Computed values

At the r2SCAN level, Pb₂Sn (P3̄m1) shows a net spin moment of 0.0 μ_B/atom.